First-principles data

gaseous Al(NEt2), name: (diethylamido)aluminium | binary-encounter-Bethe (BEB) theory on G0W0 levels//ωB97X-D3(BJ) (remark: not checked against measurements) | total EI cross section (70 eV): 18.1 Å² | total EI cross section (100 eV): 17.2 Å² | total EI cross section (200 eV): 13.2 Å² | total EI cross section (500 eV): 7.59 Å² | total EI cross section (1000 eV): 4.56 Å²
NbSi2 [P6222], O trapped at a vacancy of Si | r²SCAN (remark: not checked against measurements) | log10 of the vacancy concentration per host atom required to trap 50% of the O at 100 °C: -22.8 | log10 of the vacancy concentration per host atom required to trap 50% of the O at 400 °C: -12.9 | log10 of the vacancy concentration per host atom required to trap 50% of the O at 800 °C: -8.3
H interstitial near where Al2SiO5 meets the (0001) face of GaN, Ga-face (0001) GaN/amorphous Al2SiO5 interface 1, 1.8 Å on the a-Al2SiO5 side, bonded to 1 O in charge state +1, to 1 Si in charge state -1 | r²SCAN (remark: one site in one model; includes a wider rearrangement of the stack; the H stays a proton, with its electrons on the stack's own atoms; not converged with the cell's size; its depth differs with its charge; the same calculation in HSE06 missed its lab check) | effective U for charge state 0: -3.32 eV
O_i defect in amorphous Ga-Zn oxide, cation ratio Ga:Zn = 1:2, at a site where it rests at charge 0 as a peroxide ion, with O bonded to Zn at 1.96 Å, Ga at 1.98 Å, and O bonded to Ga at 1.89 Å, Zn at 2.08 Å, Fermi level at the conduction band minimum, against ½O2 | HSE06 (remark: a learned potential made the glass; not checked against measurements, and a related check on crystals missed; a single hole may be bound too weakly; one site in one model) | E_form, charge state -1: -0.34 eV